DFT results

We ran r²SCAN on Pb substituting for Ga in In5Ga3As8 (space group R3) (1 in 6) and found that its substitution energy is 0.8 eV.
When P_N (next to 1 Al, 2 Ga and 1 Sc) in AlGa₂ScN₄ (space group Amm2, orthorhombic) (1 out of 16) is calculated with MACE-MPA-0 (machine-learned potential), the substitution energy is 2.3 eV.